[r²SCAN on HSE06 geometries] baddeleyite (ZrO2), F substitutional on O, charge 0, spin 1/2, on the O site with 3 Zr at a mean 2.09 Å, about C1 symmetry, nucleus: Zr with 7 O at 2.03 to 2.29 Å, 3.95 Å from the atom with the most spin (remark: hardly checked against measurements for such a metal; much of the isotropic part may be the PAW potential's error; the isotropic part is numerically unsure by about 3 MHz; the orbital term is left out, and may be large; the isotropic part lacks core polarization; in a test radical the isotropic part was over 25% off the all-electron value): isotropic component of the ⁹¹Zr hyperfine tensor = 6.43 MHz
[r²SCAN on HSE06 geometries] monoclinic ZrHfO4 [Pc], pair made of an Al substitutional on Hf and the O vacancy, polar orthorhombic phase, Hf and Zr in alternate (001) planes, charge +2, spin 1/2, on the O site with 2 Hf and 2 Zr at a mean 2.19 Å, about C1 symmetry, nucleus: Zr with 6 O at 2.01 to 2.23 Å, 3.22 Å from the atom with the most spin (remark: the isotropic part is numerically unsure by about 3 MHz; the isotropic part lacks core polarization; in a test radical the isotropic part was over 25% off the all-electron value): isotropic component of the ⁹¹Zr hyperfine tensor = 2.88 MHz